Computed values

crystal & symmetry & case & method & remark & result \\
\hline
W$_5$Si$_3$ in amorphous form & - & melt-quench model & r2SCAN on PBEsol geometries & a learned potential made the glass & DOS at the Fermi level 0.51 states/(eV atom); energy above the I4/mcm crystal 0.308 eV/atom \\
Ta(CH$_3$)Cl$_2$(a) → Ta(CH$_3$)Cl(a) + Cl(a) on the Si-terminated (10-12) face of TaSi$_2$ & - & - & harmonic transition-state theory on rev-vdW-DF2 & this method missed its lab check on barriers; the surface itself rearranges & log10 of the forward rate constant in s⁻¹ at 200 °C 8.1; log10 of the forward rate constant in s⁻¹ at 300 °C 9.0; log10 of the forward rate constant in s⁻¹ at 400 °C 9.6 \\
an O vacancy near the interface of amorphous SiO2 on amorphous InGaZnO4 (model 2) & - & 1.8 Å into the amorphous SiO2 from interface 1, total charge +1, reaction: among the atoms of Si-H-Si, a step that breaks In-O, In-O, Zn-O, O-Si and Si-H and forms In-O, In-O, Si-Si and O-H & r2SCAN + harmonic transition-state theory & one path at one site in one model; a more direct path may be much lower; more than one step, with one saddle converged; the products have a lower arrangement; only H's modes are counted; no tunnelling; not checked against measurements & factor by which the reverse reaction is faster with hydrogen than with deuterium at 125 °C 4.0; factor by which the reverse reaction is faster with hydrogen than with deuterium at 400 °C 2.4 \\
missing N atom near the interface of a Si$_4$O$_5$N$_2$ film on Si(001) & - & within a-Si$_4$O$_5$N$_2$, 2.1 Å beyond interface 1, first shell of 3 Si & HISS & one site in one model; the defect moves or rebonds away from this site; includes a wider rearrangement of the stack; not converged with the cell's size; the same calculation in HSE06 missed its lab check & U_eff (q = 0) 0.41 eV \\
TaNF$_2$* → TaF$_2$* + N* on ε-TaN(10-11) (N-terminated) & - & - & rev-vdW-DF2 & this method puts whole depositions too far uphill & reaction energy at infinite separation of the adsorbed species 1.01 eV \\
Si(100)-(2×1), with one H on each dimer atom & - & etch step (*Si)2(*SiH)Si(OCH3) + H2O(g) → (*Si)2Si(OCH3)(OH) + *SiH2 (H2O breaking the Si-Si dimer bond), 1.18 nm² cell & transition-state theory on HSE06-D3(BJ)//r2SCAN+rVV10 & r2SCAN+rVV10 missed its lab check on barriers & log base 10 of the number of barrier crossings per second per open site from the gas at 25 °C and 1 Torr -15.8; log base 10 of the number of barrier crossings per second per open site from the gas at 250 °C and 1 Torr -8.0; log base 10 of the number of barrier crossings per second per open site from the gas at 600 °C and 1 Torr -3.6; log10 k (k in s⁻¹, reaction from the adsorbed state, 25 °C) -10.3; log10 k (k in s⁻¹, reaction from the adsorbed state, 250 °C) -0.8; log10 k (k in s⁻¹, reaction from the adsorbed state, 600 °C) 4.3 \\
SiGe (F-43m) with C on 3.7% of the Si sites (8.7×10²⁰ cm⁻³) & - & ordered alloy, periodic array of neutral dopants, at the undoped r2SCAN lattice, no spin-orbit coupling & HSE06 on r2SCAN geometries & not checked against measurements & L-valley energy relative to the conduction band minimum in the undoped host 0.430 eV; L-valley energy relative to the conduction band edge (doped minus undoped) -0.140 eV \\
thermal-mode ALD Ru on Ru(10-15) (precursor: Ru(Me-amd)2(CO)$_2$, co-reactant: H$_2$) & - & doses: 10 Pa for 2 s then 100 Pa for 10 s, with 5 s purges, Me-amd: N,N'-dimethylacetamidinate & a mean-field microkinetic model on optB88-vdW//rev-vdW-DF2 (worse than guessing on published processes) & this model missed its lab check; every site acts as a step edge in the model; the precursor already loosens a ligand as it lands; the model has no sink for the precursor's carbon, so any that stays limits growth; near this end, growth that counts as self-limited may still rise with the dose & ALD window lower temperature limit, 50–400 °C scan 75 °C \\
gaseous Ru(C4H6) & - & name: (butadiene)ruthenium & ωB97M-V without VV10//ωB97X-D3(BJ) & not checked against measurements & isotropic static electronic polarizability 11.9 Å^3 \\
aqueous conversion of [CoCl5(H2O)]²⁻ (octahedral, singlet) to [CoCl5]²⁻ (trigonal bipyramidal, quintet) & - & mass-balanced with liquid-phase water & LC-ωPBE-D3(BJ)/SMD//B3LYP-D4 with no outer waters & not checked against measurements; a closed shell was kept, though an open one is lower; a species may have a lower form & Gibbs energy change under standard-state conditions at 25 °C -20.3 kJ/mol \\
a free-standing (100) film of 4 cation layers cut from non-polar orthorhombic (Pbcn) HfO2 & - & indexed on a 4.9 × 5.7 × 5.2 Å cell, bare & one-shot HSE06 on r2SCAN+rVV10 orbitals and geometries & this method missed its lab check; the k-mesh can miss a band edge & E$_{vac}$ − E$_{VBM}$(bulk) averaged over both surfaces 8.89 eV \\
bare TiN(100) surface & - & C atom (bonded to H and 2 C, and to Ti of the surface; C-C 1.36 to 1.48 Å, C-surface Ti 2.74 Å; one of 2 alike) of intact adsorbed pyridine, 0.86 nm⁻² coverage & r2SCAN+rVV10 & - & bond distance R(C–H) 1.09 Å; height z (z = 0 at the top heavy atom of the adsorbate-free surface) 2.4 Å \\
amorphous In-Zn oxide (In:Zn = 5:1) & - & O atom (bonded to 3 In and 1 Zn; 3.92 Å from the defect) at interstitial H (charge -1; as H on metal; nearest metals In at 1.9 Å, In at 1.9 Å, Zn at 2.8 Å, Zn at 2.9 Å and In at 3.1 Å) & LAK on r2SCAN geometries & such values missed their lab check; a learned potential made the glass; usually not the lowest form at this charge; includes a lasting rearrangement of the glass; the sign means little, as η is near 1 & ¹⁷O quadrupole coupling constant (C_Q) -1.30 MHz \\
amorphous InGaZnO4 of low density (5.24 g/cm³) & - & In atom (with a share of the trapped electrons; neighbours O at 2.20 and 2.57 Å; nearest metal In at 3.46 Å; 2.91 Å from the defect) at interstitial H (charge -1; as a hydroxyl; nearest metals Zn at 2.4 Å, Zn at 2.4 Å, Ga at 2.6 Å, In at 2.9 Å and In at 3.5 Å) & HSE06 ΔSCF on r2SCAN geometries & not checked against measurements; a learned potential made the glass; it may ionize in a larger cell; metals trap two of the electrons, and in HSE06 such forms are almost never as stable as charge +1; without the cell's charged background, about 0.2 eV higher per unit of positive charge & In 3d XPS binding energy shift vs. the mean over In atoms in the defect-free film -0.70 eV \\
gaseous WF5(OiPr) & - & name: pentafluoro(isopropoxo)tungsten & ωB97M-V without VV10//ωB97X-D3(BJ) & not checked against measurements & isotropic static electronic polarizability 13.5 Å^3 \\
SiO$_2$ on unstrained Si$_{0.25}$Ge$_{0.75}$(001) & - & Ge atom (bonded to 1 Si at 2.40 Å and 3 Ge at 2.44 to 2.45 Å; 9.0 Å into the Si0.25Ge0.75 from the interface) in a stack & r2SCAN ΔSCF on HSE06 geometries & atoms' shifts narrowly missed their lab check; one small model of the interface; the alloy is an ordered stand-in & germanium 2p binding energy minus its average over the interior of the Si$_{0.25}$Ge$_{0.75}$ 0.00 eV \\
missing O atom near the interface of amorphous HfO$_2$ with amorphous In$_3$GaZn$_2$O$_8$ & - & 0.5 Å into the amorphous In3GaZn2O8 from interface 1, total charge 0, reaction: the O vacancy + H2 → 2 H on its cations & HISS + transition-state theory with a kT/h prefactor & one path at one site in one model; not checked against measurements & log₁₀ of the forward reaction rate (s⁻¹) including zero-point energy at 125 °C 1.3; log₁₀ of the forward reaction rate (s⁻¹) including zero-point energy at 400 °C 6.3; log10(k$_{reverse}$ [s⁻¹]) at 125 °C, incl. ZPE -1.5; log10(k$_{reverse}$ [s⁻¹]) at 400 °C, incl. ZPE 4.6 \\
the gas-phase dissociative electron attachment e⁻ + SnH2Me → SnHMe⁻ + H & - & - & B2GP-PLYP-D3(BJ)//ωB97X-D3(BJ) & not checked against measurements & thermochemical reaction threshold ΔE(0 K) 1.01 eV \\
gas-phase reaction Rh(hfac)(cod) → Rh(hfac) + cod & - & cod: 1,5-cyclooctadiene, hfac: hexafluoroacetylacetonato & PBE0-D3(BJ) & not checked against measurements; the functionals disagree widely; a ground state's spin is unsure & BDE_298 372.9 kJ/mol; reaction entropy ΔS$_r$ (298 K, 1 bar) 232 J/(mol K) \\
otherwise H-covered 4H-SiC(11-20) & - & reaction PH3(g) → PH2* + H* (dissociative adsorption; PH2 goes to the Si atom and H to the C atom) at two bonded surface atoms (bare Si and bare C), 1.07 nm² simulation cell & rev-vdW-DF2//r2SCAN+rVV10 & r2SCAN+rVV10 missed its lab check on barriers & activation energy with respect to the adsorbed reactant 0.54 eV; transition-state energy relative to the separated reactants -0.25 eV; backward reaction barrier 2.62 eV \\
B20 CoSi & P213 & - & RPBE & not checked against measurements & ρ₀λ figure of merit in the constant-mean-free-path approximation 100 ×10⁻¹⁶ Ω m² \\
bare W(110) & - & reaction Zr(NMe2)4 → C8H23N4Zr* + H* (by C-H scission; Zr(NMe2)4 = tetrakis(dimethylamido)zirconium) at a full inhibitor layer of butanethiol (bound by BuSH → C4H9* + S* + ½ H2; 2.7 per nm²), less one molecule per cell,, 1.48 nm² cell, gas at 10 Pa & transition-state theory on optB88-vdW//r2SCAN+rVV10 & not checked against measurements; from a constrained structure, not a true saddle; its electronic state is in doubt; other bonds change too; the top may be a constrained point on the way into the layer; with estimated vibrations & E$_a$(from adsorbed state, 250 °C) in the Arrhenius rate law 0.11 eV; log10 k$_{fwd}$ (k$_{fwd}$ in s⁻¹, adsorbed reactant) at 250 °C 7.0 \\
monoclinic ZrO2 & P21/c & Pt on Zr's site & DD-RSH-CAM & spin-orbit coupling matters here, and is left out; less sure for a partly filled d or f shell & trap level E$_t$ − E$_v$ (+/0) 1.69 eV; donor ionization energy (+/0) 4.60 eV; trap level E$_t$ − E$_v$ (0/2-) 3.42 eV; trap depth E$_c$ − E$_t$ (0/2-) 2.86 eV; trap level E$_t$ − E$_v$ (2-/4-) 5.25 eV; trap depth E$_c$ − E$_t$ (2-/4-) 1.04 eV \\
CHCCH* → CHC* + CH* on Si-terminated CoSi$_2$(111) & - & - & r2SCAN+rVV10//rev-vdW-DF2 & the same calculation in rev-vdW-DF2 missed its lab check & transition-state energy relative to the adsorbed reactant 1.49 eV \\